Compound & System & Functional & Result \\
\hline
reaction Ir(MeCp)(chd)* + O* → Ir(cyclo[C(CH2)CHCHCHCH])(chd)* + OH* on Ir(111) precovered with 5.0 O per nm² & 1.61 nm² cell, chd: 1,3-cyclohexadiene & rev-vdW-DF2 & d$_{TS}$(C-H), breaking bond 1.33 angstrom; forming H-O bond distance at the TS 1.26 angstrom; ν$_{imag}$ of the transition state (magnitude, slab frozen) 1026 cm⁻¹; net Bader charge of the adsorbate at the transition state -0.42 e; ΔZPE‡ (forward) -0.12 eV \\
bond scission of adsorbed CCH$_{2}$CH$_{2}$CCCHCHC that gives CCHCH$_{2}$CCCHCHC* and H* on ruthenium (0001) & - & rev-vdW-DF2 & d$_{TS}$(C-H), breaking bond 1.56 angstrom; ν$_{imag}$ of the transition state (magnitude, slab frozen) 844 cm⁻¹; net Bader charge of the adsorbate at the transition state -1.35 e; ΔZPE‡ (forward) -0.12 eV \\
the reaction CH2CHCHCH2* + O* → CH2CHCCH2* + OH* on Mo(110) & - & rev-vdW-DF2 & d$_{TS}$(C-H), breaking bond 1.59 angstrom; forming H-O bond distance at the TS 1.28 angstrom; ν$_{imag}$ of the transition state (magnitude, slab frozen) 1554 cm⁻¹; net Bader charge of the adsorbate at the transition state -2.03 e; ΔZPE‡ (forward) -0.12 eV \\
the reaction CH3C(CH2)NC* → CH3C(CH)NC* + H* on Ni(111) & - & rev-vdW-DF2 & d$_{TS}$(C-H), breaking bond 1.66 angstrom; ν$_{imag}$ of the transition state (magnitude, slab frozen) 884 cm⁻¹; net Bader charge of the adsorbate at the transition state -0.62 e; ΔZPE‡ (forward) -0.15 eV \\
dissociation of adsorbed CH$_{2}$CCHC into adsorbed CH$_{2}$CCC and H on the Co/Si-terminated CoSi(100) surface & - & rev-vdW-DF2 & d$_{TS}$(C-H), breaking bond 1.81 angstrom; ν$_{imag}$ of the transition state (magnitude, slab frozen) 589 cm⁻¹; net Bader charge of the adsorbate at the transition state -2.47 e; ΔZPE‡ (forward) -0.15 eV \\
the reaction Rh(cod)(Cp)* → Rh(cyclo[CH2CH2CHCHCH2CHCHCH])(Cp)* + H* on Rh(111) precovered with 3.8 NH per nm² & 1.57 nm² cell, cod: 1,5-cyclooctadiene & rev-vdW-DF2 & d$_{TS}$(C-H), breaking bond 1.54 angstrom; ν$_{imag}$ of the transition state (magnitude, slab frozen) 864 cm⁻¹; net Bader charge of the adsorbate at the transition state 0.01 e; ΔZPE‡ (forward) -0.20 eV \\
reaction W((CH3)3CN)2(N(CH3)2)2* → W((CH3)3CN)2(CH3NCH2)(N(CH3)2)* + H* on Si-terminated tetragonal WSi2(112) & - & rev-vdW-DF2 & d$_{TS}$(C-H), breaking bond 1.54 angstrom; ν$_{imag}$ of the transition state (magnitude, slab frozen) 857 cm⁻¹; net Bader charge of the adsorbate at the transition state -0.90 e; ΔZPE‡ (forward) -0.20 eV \\
the reaction cyclo[CH2CH2CH2CH2CHCH]* → cyclo[CH2CH2CH2CHCHCH]* + H* on Si-terminated Mo5Si3(110) & - & rev-vdW-DF2 & d$_{TS}$(C-H), breaking bond 1.57 angstrom; ν$_{imag}$ of the transition state (magnitude, slab frozen) 920 cm⁻¹; net Bader charge of the adsorbate at the transition state -1.45 e; ΔZPE‡ (forward) -0.15 eV \\
bond scission of adsorbed C$_{2}$H$_{4}$ that gives CH$_{2}$CH* and H* on copper (111) & - & rev-vdW-DF2 & d$_{TS}$(C-H), breaking bond 1.81 angstrom; ν$_{imag}$ of the transition state (magnitude, slab frozen) 975 cm⁻¹; net Bader charge of the adsorbate at the transition state -0.36 e; ΔZPE‡ (forward) -0.20 eV \\